First-principles data

[EAM (force field)] NiCu3(001) surface (Pmmn), d_slab = 4.3 Å: surface energy σ = 2.28 J m⁻²
[DFT (LDA)] IrRh3(110) surface (Pmmm), d_slab = 6.6 Å (remark: doubtful: it includes the strain energy of another functional's geometry): surface energy σ = 2.68 J m⁻²